α-cristobalite SiO2(101) with 4.9 single silanols per nm², etch step (*O)SiF(CH3)2 + HF(g) + NH3(g) → *OH + NH3(g) + SiF2(CH3)2(g) (HF breaking the last Si-O back bond, with NH3 as the proton's relay), 1.63 nm² cell
functional: transition-state theory on HSE06-D3(BJ)//r2SCAN+rVV10 with a ωB97M-V cluster correction
remark: r2SCAN+rVV10 missed its lab check on barriers; a barrierless path may exist; a higher saddle may lie on the way; a proton is already shared or passed in the adsorbed state; the products lie above the transition state
log₁₀[k(25 °C)/s⁻¹] for reaction from the adsorbed complex: -3.2
log₁₀[k(250 °C)/s⁻¹] for reaction from the adsorbed complex: 3.8
log₁₀[k(600 °C)/s⁻¹] for reaction from the adsorbed complex: 7.5

monoclinic hafnium(IV) oxide (P21/c), Sr_Hf–Sn_Hf pair, in its lowest form at each charge
functional: DFT-r2SCAN
remark: not checked against measurements
relaxation volume in charge state -2 with the Fermi level at the valence band maximum: 16.9 Å3
V_rel (q = -2, EF = CBM): 15.2 Å3
rate of change of the formation energy with equibiaxial tensile strain in (001), charge -2, Fermi level at the top of the valence band: -282 meV/%
slope of defect formation energy vs. tensile strain, uniaxial stress along [100], charge -2, Fermi level at the valence band edge: -173 meV/%

Si0.5Ge0.5(100) (2×1) reconstruction with one Cl on each atom of the dimers, etch step (*Ge)2(*GeCl)SiCl + Cl(g) → (*Ge)(*GeCl)SiCl2 + *Ge• (Cl• breaking the Si-Ge back bond, from the Si side), at a site where one Si atom starts bonded to Cl at 2.04, Ge at 2.38, Ge at 2.39, Ge at 2.46 Å, 1.22 nm² cell
functional: r2SCAN+rVV10
remark: this method missed its lab check on barriers; one random arrangement of the alloy; semilocal DFT tends to lower or remove radicals' barriers; the saddle may be that of another motion
activation energy from the adsorbed state: 0.03 eV

the aqueous cleavage of the Si-Si bond of SiF3-SiH2CH3 (a cluster model of carbon-doped silicon) by HF2⁻, 3 further explicit waters, etchant at 1 mol/L, associative path
functional: DLPNO-CCSD(T)/CBS//B3LYP-D4 plus ωB97M-V/SMD solvation
remark: this method missed its lab check; the change with temperature is unreliable
log10 of the pseudo-first-order Eyring rate constant per bond in s⁻¹ at 80 °C and 1 mol/L etchant: -1.8

Rh(hfac)(CO)2 adsorbed on Rh(211) precovered with 1.1 hfac per nm², 1.78 nm² cell, hfac: hexafluoroacetylacetonate
functional: rev-vdW-DF2
remark: this method missed its lab check on clean surfaces; it binds differently on the clean surface
ΔΔE_ads vs. clean surface (positive = weaker binding): 0.55 eV

monoclinic zirconium(IV) oxide, Si_Zr center, charge -1, C1 symmetry
functional: PBEsol at r2SCAN's lattice
⟨d(Si–O)⟩ over 3 O neighbors of the defect Si: 1.694 angstrom

wurtzite GaN (P63mc), interstitial Li, charge +1, C3v symmetry, local vibrational mode: the highest of 2, 2-fold degenerate, in a phonon gap
functional: HSE06 at r2SCAN's lattice
remark: its lab check passed, but had no case like this
harmonic vibrational frequency: 516 cm⁻¹

corundum (aluminum(III) oxide), Ir_Al center, charge +1, spin 1/2, about C3 symmetry, nucleus: O with 4 Al at 1.85 to 1.97 Å, 4.38 Å from the atom with the most spin, mean of 3 alike
functional: DFT-HSE06
¹⁷O principal hyperfine coupling constant (smallest in magnitude): -0.88 MHz
principal component of A(¹⁷O) with the second-largest magnitude: -0.90 MHz
¹⁷O A-tensor eigenvalue of largest magnitude: -2.53 MHz
core-polarisation term of the isotropic ¹⁷O HFCC: 0.32 MHz

luzonite-type Ga3AlAs4, Ba_Al center, an ordered alloy
functional: DFT-r2SCAN
Bader charge of the Ba atom in charge state +1: 1.27 e
Bader charge of the Ba atom in charge state 0: 1.29 e
Bader charge of the Ba atom in charge state -1: 1.29 e

hafnium zirconate (HfZrO4) (Pc), H_i–Al_Zr pair, polar orthorhombic phase, Hf and Zr in alternate (001) planes, charge +1, spin 1/2, about C1 symmetry
functional: DFT-HSE06
remark: a lower, rearranged state exists
total aluminum spin population: 0.00 electrons
total hydrogen spin population: 0.00 electrons
total hafnium spin population: -0.01 electrons
total oxygen spin population: 1.03 electrons
total zirconium spin population: -0.03 electrons

amorphous In-Ga oxide (In:Ga = 2:1), O atom (bonded to 3 In and 1 Ga; 3.01 Å from the defect) at an O vacancy (charge +2; the missing O was bonded to 4 In; nearest metals In at 2.2 Å, In at 2.4 Å, In at 2.6 Å, In at 2.7 Å and In at 3.5 Å)
functional: LAK on r2SCAN geometries
remark: such values missed their lab check; a learned potential made the glass
¹⁷O NMR quadrupolar coupling parameter C_Q: 2.40 MHz

amorphous indium gallium zinc oxide with an atomic ratio of In:Ga:Zn = 5:1:6, O atom (bonded to 1 In, 1 Ga and 1 Zn; 2.78 Å from the defect) at an O vacancy holding one H (charge -1; as H on metal; the missing O was bonded to 1 In, 1 Ga and 2 Zn; nearest metals Ga at 1.5 Å, Zn at 1.9 Å, In at 2.0 Å, Zn at 2.7 Å and Zn at 2.8 Å)
functional: DFT-r2SCAN
remark: such values missed their lab check; a learned potential made the glass; it may ionize in a larger cell; metals trap two of the electrons, and in HSE06 such forms are almost never as stable as charge +1
¹⁷O NMR quadrupolar coupling parameter C_Q: 3.92 MHz
asymmetry parameter of the nuclear quadrupole interaction: 0.58

Ge(100)-(2×1), with one OH and one H on each dimer, and every OH on the same side of the row, surface O atom (bonded to Ge, and to Mg of the adsorbate; level with the adsorbate-free surface's top heavy atom) beside the adsorbed product of the step O-H* + MgCp2 → O-Mg(C5H5)* + CpH, coverage 0.78 per nm²
functional: r2SCAN ΔSCF on r2SCAN+rVV10 geometries
remark: its lab check passed, but had no case like this; the product may have lower forms
BE(O 1s) relative to E_vac of the surface prior to adsorption (single-line experimental calibration): 533.79 eV

reaction CoCp2(g) + SiCl4(g) + 3 H2(g) → CoSi(s) + 2 CpH(g) + 4 HCl(g)
functional: optB88-vdW//rev-vdW-DF2
remark: this method missed its lab check, putting depositions too far uphill
reaction energy (electronic): 1.71 eV
free energy change of the reaction at 200 °C, 1 bar of each gas: 0.96 eV
free energy change of the reaction at 300 °C, 1 bar of each gas: 0.77 eV
free energy change of the reaction at 400 °C, 1 bar of each gas: 0.59 eV

ZnInGaO4 (R3m), interstitial Al, ordered model, charge +3
functional: DFT-r2SCAN
minimum aluminum–oxygen separation r_min: 1.77 angstrom
bond-stretching force constant k between Al and its nearest O neighbor: 14.0 eV/Å²
aluminum–oxygen separation for the 2nd to 3rd closest neighbouring oxygen atoms: 1.84 angstrom
Al–O stretching force constant for the 2nd to 3rd nearest O atoms: 8.4 eV/Å²
separation between aluminum and its 4th closest neighboring oxygen atom: 1.90 angstrom
Al–O stretching force constant for the 4th nearest O atom: 4.0 eV/Å²

acetylacetonate release Ir(CH2CH)(C2H4)(acac)* → Ir(CH2CH)(C2H4)* + acac* on iridium (100), acac: acetylacetonate
functional: RPBE//rev-vdW-DF2
remark: the saddle has no imaginary mode on a rigid slab; the barrier may be too low, as DFT didn't follow the whole path
barrier height from the adsorbed reactant to the transition state: 0.67 eV

reaction Ru(EtCp)(dmpd)* + O* → Ru(dmpd)* + cyclo[C(CH2CH3)CHCH(O)CHCH]* on Ru(10-11), dmpd: 2,4-dimethylpentadienyl
functional: RPBE//rev-vdW-DF2
remark: only an estimate, as no saddle converged
activation barrier from reactants adsorbed at infinite separation: 1.22 eV

extra H atom placed interstitially in amorphous In-Ga-Sn-Zn oxide with In:Ga:Sn:Zn = 2:1:1:2, 145-atom sample no. 6, Fermi level at the conduction band minimum, against ½H2
functional: HISS
remark: a learned potential made the glass; the activation energy is too high, to judge by measurements on In-Ga-Zn oxides
formation plus migration energy for long-range diffusion, from the lowest-energy site, charge state +1: 0.47 eV

gaseous W(tBu)Cl5, name: (tert-butyl)pentachlorotungsten
functional: G0W0@ωB97X-D3(BJ)//ωB97X-D3(BJ)
remark: not checked against measurements
vertical ionization energy from occupied level 19 (counted from the HOMO, degenerate levels as one): 18.6 eV
vertical ionization energy from occupied level 20 (counted from the HOMO, degenerate levels as one): 22.8 eV
vertical ionization energy from occupied level 21 (counted from the HOMO, degenerate levels as one): 24.3 eV
vertical ionization energy from occupied level 22 (counted from the HOMO, degenerate levels as one): 24.9 eV
vertical ionization energy from occupied level 23 (counted from the HOMO, degenerate levels as one): 25.0 eV
vertical ionization energy from occupied level 24 (counted from the HOMO, degenerate levels as one): 25.5 eV

MoH2Cp2 adsorbed on Mo(110)
functional: optB88-vdW//rev-vdW-DF2
remark: the same calculation in rev-vdW-DF2 missed its lab check; an adsorbate's ring lies on the surface, and has nearly left its metal; some starts fell apart, so it may be short-lived
adsorption energy ΔE_ads (exothermic negative): -4.42 eV
formation energy E_f with respect to solid molybdenum and gaseous CH4 and H2: 7.36 eV

Si(OSiH3)3-OH + NH4⁺/F⁻ (aqueous Si–O cleavage, SiO2 cluster model), 3 further explicit waters, etchant at 1 mol/L, its parts already together, associative path
functional: r2SCAN-D4/SMD//B3LYP-D4
remark: this method missed its lab check; the change with temperature is unreliable
lg(k/s⁻¹) per bond from Eyring theory at 80 °C and c(preassociated etchant) = 1 mol/L: 2.6

reaction Hf(N(CH3)2)3(NH3)* → Hf(N(CH3)2)3(NH2)* + H* on Hf/N-terminated HfN(100)
functional: harmonic transition-state theory on r2SCAN+rVV10//rev-vdW-DF2
remark: the same calculation in rev-vdW-DF2 missed its lab check on barriers; the barrier may be too low, as DFT didn't follow the whole path
log10 of the rate constant of the forward reaction in s⁻¹ at 200 °C: 10.6
log10 of the rate constant of the forward reaction in s⁻¹ at 300 °C: 10.8
log10 of the rate constant of the forward reaction in s⁻¹ at 400 °C: 11.0
log10 of the reverse rate coefficient in s⁻¹ per surface site at 300 °C, for unit coverages of the reacting species: -8.9

ruthenium monosilicide (RuSi) (Pm-3m), vacancy-mediated beryllium diffusion, on Si's site, paired with a vacancy of Si, rich limits set by the pure elements or spontaneous vacancies, ignoring other compounds
functional: PBEsol on r2SCAN geometries
remark: the same calculation in r2SCAN missed its lab check; may not be converged with the cell's size; diffusion in real samples may be far faster
diffusion activation energy at the equilibrium vacancy concentration under Ru-rich conditions: 2.37 eV
diffusion activation energy at the equilibrium vacancy concentration under Si-rich conditions: 3.29 eV

w-aluminium nitride, Sb_N center, charge +3, spin 3/2, about C3v symmetry, nucleus: Al with 3 N at 1.82 to 1.83 Å and 1 Sb at 2.55 Å, 2.55 Å from the atom with the most spin, mean of 3 alike
functional: DFT-HSE06
remark: the ground state is unsure; the isotropic part lacks core polarization
aluminum-27 A-tensor principal value closest to zero: 2.19 MHz
intermediate-magnitude principal component of A(²⁷Al): -10.3 MHz
principal ²⁷Al hyperfine coupling of largest magnitude: -10.3 MHz

the gas-phase protolysis TiBr4 + CH3SH → Ti(CH3S)Br3 + HBr
functional: ωB97M-V//ωB97X-D3(BJ)
remark: this method missed its lab check on activation energies
H(TS) − H(separated reactants) at 298 K on the singlet (S = 0) surface: 78.7 kJ/mol

adsorbate-free Cu(111), O atom (bonded to 3 Cu of the surface; one of 2 alike) of the adsorbed product of the step O2 → O* + O* (O2 dissociates at its O-O bond), coverage 1.14 per nm²
functional: r2SCAN+rVV10
remark: the product may have lower forms
shortest O–Cu bond length to the surface: 1.80 angstrom
largest O(adsorbate)–Cu(surface) bond distance: 1.87 angstrom
height above the topmost non-hydrogen atom of the adsorbate-free surface: 1.3 angstrom

tungsten monocarbide (WC) (P-6m2), vacancy-mediated chromium diffusion, on W's site, paired with a vacancy of W, rich limits set by the pure elements or spontaneous vacancies, ignoring other compounds
functional: DFT-r2SCAN
remark: this method missed its lab check; diffusion in real samples may be far faster
diffusion activation energy at the equilibrium vacancy concentration under W-rich conditions: 10.13 eV
diffusion activation energy at the equilibrium vacancy concentration under C-rich conditions: 9.67 eV

In0.5Ga0.5As(110) at zero adsorbate coverage, etch step *InCl2 + Cl2(g) → *InCl2-Cl + Cl (on 1 As and 1 In), where Cl is shared with In (Cl2 splitting its Cl-Cl bond; once the site has reacted with 2 Cl2), 1.46 nm² cell
functional: RPBE//r2SCAN+rVV10
remark: not checked against measurements; the alloy is an ordered stand-in
reaction energy of the same dissociation from separated reactants to the lowest-energy product found (bonding may differ from the equation): -1.83 eV

amorphous InGaZnO4 with an amorphous Al2O3 overlayer, added N atom (bonded to 2 O at 1.29 to 1.34 Å and 1 Ga at 1.96 Å; 3.4 Å into the amorphous InGaZnO4 from the interface) at an O vacancy with added N (charge +4; spin moment 1 μB; 3.4 Å into the amorphous InGaZnO4 from the interface) in a stack
functional: DFT-HSE06
remark: one small model of the interface; includes a wider rearrangement of the stack; an unsure alignment; atoms move off their sites; the defect has rebonded away from its first site
q_IAO(N) in the ground state: 0.15 e

c-elemental silicon, Se_Si–Se_Si pair, charge +1, spin 1/2, about D3d symmetry, nucleus: Si with 4 Si at 2.35 to 2.37 Å, 2.35 Å from the atom with the most spin, mean of 12 alike
functional: DD-PBE0 on HSE06 geometries
remark: probably depends on the cell's size; sensitive to the k-mesh
site spin magnetisation (Voronoi-cell integration): 0.009 electrons

B_i migration along the (011) twin boundary of C54-phase TiSi2, with a the shortest axis and c the longest
functional: RPBE
remark: not checked against measurements
segregation energy of the defect from the TiSi2 lattice interior (negative = trapped at the boundary): -0.09 eV

zinc-blende GaAs (F-43m), Fe on Ga's site next to a vacancy of Ga, in the lowest form on its migration path
functional: DFT-PBEsol
remark: the same calculation in r2SCAN missed its lab check
relaxation volume in charge state -3 with the Fermi level at the valence band maximum: -21.2 Å3
V_rel (q = -3, EF = CBM): -72.6 Å3